Simulation summary

With phonons alone in r²SCAN, at 300 K, we obtain for PtSi2 (Pnnm) an electron mean free path λ at room temperature (r2SCAN) of 7.8 nm.

With phonons alone in r²SCAN, at 300 K, we obtain for InPb3Bi (P21/m) an electron mean free path λ at room temperature (r2SCAN) of 2.2 nm.

With phonons alone in r²SCAN, at 300 K, we obtain for orthorhombic Al₃La₂Pd₄ (Cmce) an electron mean free path λ at room temperature (r2SCAN) of 1.8 nm.

With phonons alone in r²SCAN, at 300 K, we obtain for 413 MAX phase AlN₃Ti₄ an electron mean free path λ at room temperature (r2SCAN) of 12.7 nm.

Calculations on Ni3RhSi4 (Pm) with phonons alone in r²SCAN, at 300 K yield an electron mean free path λ at room temperature (r2SCAN) of 5.7 nm.

With phonons alone in r²SCAN, at 300 K, we obtain for Ta2CrB2 (P4/mbm) an electron mean free path λ at room temperature (r2SCAN) of 10.1 nm.

Calculations on orthorhombic Al₃Ca₂Pd₄ (Cmce) with phonons alone in r²SCAN, at 300 K yield an electron mean free path λ at room temperature (r2SCAN) of 7.2 nm.

Calculations on YHfN2 (R-3m) with phonons alone in r²SCAN, at 300 K yield an electron mean free path λ at room temperature (r2SCAN) of 9.9 nm.